DFT results

Formula  Symmetry  System  Theory  Result
rhombohedral Al5NiCo2  R-3m  -  MEAM (force field)  elastic constant C44 43.10 GPa; Poisson's ratio (Hill) 0.341; longitudinal wave velocity of the polycrystalline aggregate 6.085 km s⁻¹; isotropic aggregate V_S 2.991 km s⁻¹; Debye temperature Θ_D from the average sound velocity 412.9 K
tetragonal Ni3CoGe2  P4mm  -  PET-OMat-S (machine-learned potential)  elastic constant C44 29.96 GPa; Poisson's ratio (Hill) 0.383; longitudinal wave velocity of the polycrystalline aggregate 5.134 km s⁻¹; isotropic aggregate V_S 2.234 km s⁻¹; Debye temperature Θ_D from the average sound velocity 325.3 K
Cu6AlSn  P-6m2  on the lattice of Cu6InSn  SevenNet-l3i5 (machine-learned potential)  elastic constant C44 26.33 GPa; Poisson's ratio (Hill) 0.377; longitudinal wave velocity of the polycrystalline aggregate 3.872 km s⁻¹; isotropic aggregate V_S 1.722 km s⁻¹; Debye temperature Θ_D from the average sound velocity 237.9 K
ZnSc2GeO6  P-3m1  -  SevenNet-l3i5+D3(BJ) (machine-learned potential)  elastic constant C44 24.96 GPa; Poisson's ratio (Hill) 0.375
Ba2GeTe3  P-3m1  -  PET-OMat-S (machine-learned potential)  elastic constant C44 27.80 GPa; Poisson's ratio (Hill) 0.265; longitudinal wave velocity of the polycrystalline aggregate 3.289 km s⁻¹; isotropic aggregate V_S 1.859 km s⁻¹; Debye temperature Θ_D from the average sound velocity 182.3 K
tetragonal InAlGa2Cu4Pd4Sc4  I-42m  -  PET-OMAD-S (machine-learned potential)  elastic constant C44 54.03 GPa; Poisson's ratio (Hill) 0.360; longitudinal wave velocity of the polycrystalline aggregate 4.642 km s⁻¹; isotropic aggregate V_S 2.169 km s⁻¹; Debye temperature Θ_D from the average sound velocity 292.0 K
rhombohedral AlGa2B2N5  R3m  -  PET-MAD-S 1.6 (machine-learned potential)  elastic constant C44 120.3 GPa; Poisson's ratio (Hill) 0.296; theoretical Vickers hardness (H_v, empirical model) 17.13 GPa; longitudinal wave velocity of the polycrystalline aggregate 9.061 km s⁻¹; isotropic aggregate V_S 4.874 km s⁻¹; Debye temperature Θ_D from the average sound velocity 779.6 K
trigonal GdLi3Sb2  P-3m1  -  PET-OMat-S (machine-learned potential)  elastic constant C44 32.03 GPa; Poisson's ratio (Hill) 0.195; longitudinal wave velocity of the polycrystalline aggregate 3.965 km s⁻¹; isotropic aggregate V_S 2.441 km s⁻¹; Debye temperature Θ_D from the average sound velocity 287.4 K
tetragonal AlCd2AgS4  I-42m  -  PET-MAD-S 1.6+D3(BJ) (machine-learned potential)  elastic constant C44 25.21 GPa; Poisson's ratio (Hill) 0.375; longitudinal wave velocity of the polycrystalline aggregate 4.475 km s⁻¹; isotropic aggregate V_S 2.001 km s⁻¹; Debye temperature Θ_D from the average sound velocity 236.8 K
trigonal Al2Cr3HfC2  P3m1  -  PET-OMat-S (machine-learned potential)  elastic constant C44 118.0 GPa; Poisson's ratio (Hill) 0.209; longitudinal wave velocity of the polycrystalline aggregate 6.401 km s⁻¹; isotropic aggregate V_S 3.882 km s⁻¹; Debye temperature Θ_D from the average sound velocity 550.0 K
tetragonal Au3Ni12Co  P4/mmm  -  EAM (force field)  elastic constant C44 81.00 GPa; Poisson's ratio (Hill) 0.339; longitudinal wave velocity of the polycrystalline aggregate 4.428 km s⁻¹; isotropic aggregate V_S 2.185 km s⁻¹; Debye temperature Θ_D from the average sound velocity 318.9 K
tetragonal Al3Rh2Fe  P4/mmm  -  r2SCAN meta-GGA  elastic constant C44 132.8 GPa; Poisson's ratio (Hill) 0.243; longitudinal wave velocity of the polycrystalline aggregate 7.154 km s⁻¹; isotropic aggregate V_S 4.167 km s⁻¹; Debye temperature Θ_D from the average sound velocity 591.5 K
Zr2GeC MAX phase  -  -  MACE-MPA-0 (machine-learned potential)  elastic constant C44 95.93 GPa; Poisson's ratio (Hill) 0.263; longitudinal wave velocity of the polycrystalline aggregate 6.293 km s⁻¹; isotropic aggregate V_S 3.568 km s⁻¹; Debye temperature Θ_D from the average sound velocity 464.1 K
trigonal VTaHfN3  P3m1  -  PET-OMAD-S (machine-learned potential)  elastic constant C44 186.5 GPa; Poisson's ratio (Hill) 0.310; longitudinal wave velocity of the polycrystalline aggregate 5.827 km s⁻¹; isotropic aggregate V_S 3.057 km s⁻¹; Debye temperature Θ_D from the average sound velocity 470.5 K
hexagonal CuLaSb  P6_3/mmc  -  PET-MAD-S 1.6 (machine-learned potential)  elastic constant C44 45.58 GPa; Poisson's ratio (Hill) 0.287; longitudinal wave velocity of the polycrystalline aggregate 3.845 km s⁻¹; isotropic aggregate V_S 2.101 km s⁻¹; Debye temperature Θ_D from the average sound velocity 239.1 K
rhombohedral WV4  R-3m  -  PET-OMat-S (machine-learned potential)  elastic constant C44 43.59 GPa; Poisson's ratio (Hill) 0.423; longitudinal wave velocity of the polycrystalline aggregate 4.998 km s⁻¹; isotropic aggregate V_S 1.828 km s⁻¹; Debye temperature Θ_D from the average sound velocity 256.5 K
trigonal CdHg2SeTe2  P3m1  -  vdW-DF3-opt2  elastic constant C44 10.46 GPa; Poisson's ratio (Hill) 0.367; longitudinal wave velocity of the polycrystalline aggregate 2.847 km s⁻¹; isotropic aggregate V_S 1.305 km s⁻¹; Debye temperature Θ_D from the average sound velocity 135.6 K
trigonal ZrTaSiSn  P3m1  -  PET-MAD-S 1.6 (machine-learned potential)  elastic constant C44 124.5 GPa; Poisson's ratio (Hill) 0.308; longitudinal wave velocity of the polycrystalline aggregate 4.747 km s⁻¹; isotropic aggregate V_S 2.501 km s⁻¹; Debye temperature Θ_D from the average sound velocity 304.4 K
tetragonal LiNaFr2Se2  P-4m2  -  PET-MAD-S 1.6 (machine-learned potential)  elastic constant C44 7.87 GPa; Poisson's ratio (Hill) 0.321; longitudinal wave velocity of the polycrystalline aggregate 2.323 km s⁻¹; isotropic aggregate V_S 1.193 km s⁻¹; Debye temperature Θ_D from the average sound velocity 124.4 K
tetragonal Y2SrF8  P4/mmm  -  SevenNet-l3i5 (machine-learned potential)  elastic constant C44 28.08 GPa; Poisson's ratio (Hill) 0.272; longitudinal wave velocity of the polycrystalline aggregate 5.495 km s⁻¹; isotropic aggregate V_S 3.075 km s⁻¹; Debye temperature Θ_D from the average sound velocity 404.5 K
Sb2Au2Sn  P3m1  -  PET-MAD-S 1.6 (machine-learned potential)  elastic constant C44 21.23 GPa; Poisson's ratio (Hill) 0.405; longitudinal wave velocity of the polycrystalline aggregate 2.777 km s⁻¹; isotropic aggregate V_S 1.109 km s⁻¹; Debye temperature Θ_D from the average sound velocity 127.7 K
tetragonal CuCo2Nb  I4/mmm  -  MACE-MPA-0 (machine-learned potential)  elastic constant C44 132.9 GPa; Poisson's ratio (Hill) 0.326; longitudinal wave velocity of the polycrystalline aggregate 5.855 km s⁻¹; isotropic aggregate V_S 2.974 km s⁻¹; Debye temperature Θ_D from the average sound velocity 426.0 K
Co2AgCu2  I4mm  -  EAM (force field)  elastic constant C44 63.30 GPa; Poisson's ratio (Hill) 0.359; longitudinal wave velocity of the polycrystalline aggregate 4.484 km s⁻¹; isotropic aggregate V_S 2.101 km s⁻¹; Debye temperature Θ_D from the average sound velocity 300.5 K
LiLaRu2O6  P4/mmm  -  SevenNet-l3i5 (machine-learned potential)  elastic constant C44 13.97 GPa; Poisson's ratio (Hill) 0.415; longitudinal wave velocity of the polycrystalline aggregate 5.903 km s⁻¹; isotropic aggregate V_S 2.254 km s⁻¹; Debye temperature Θ_D from the average sound velocity 329.6 K